We ran r2SCAN+rVV10 on ZnIn₂Cl₄ (space group P2₁) and found that its 3d orbital population per Zn atom (occupied states) is 10, its VBM-referenced center of mass of the occupied Zn 3d partial DOS is -6.13 eV, its 5s orbital population per In atom (occupied states) is 1.9, its VBM-referenced center of mass of the occupied In 5s partial DOS is -1.96 eV, its 5p orbital population per In atom (occupied states) is 0.8 and its 3p orbital population per Cl atom (occupied states) is 5.5.
When RuPd₂Al₃ (space group P4/mmm) is calculated with r²SCAN, the real dielectric function ε1(633 nm) is -5.0 and the imaginary relative permittivity (2nk) at 633 nm is 15.
We ran r²SCAN on Mg₂NiRh (space group P4/mmm) and found that its mean atomic volume is 14.2 Å^3/atom.
When BaAu2Ga2Sn (space group P-3m1) is calculated with r²SCAN, the main component Vzz of the EFG tensor at Ba is -1.31 ×10²¹ V/m², the electric field gradient asymmetry η at the barium nucleus is 0.00, the Ba quadrupolar coupling magnitude is 7.47 MHz, the frequency of the uppermost Ba NQR line is 3.74 MHz, the main component Vzz of the EFG tensor at Ga is 7.22 ×10²¹ V/m² and the electric field gradient asymmetry η at the gallium nucleus is 0.00.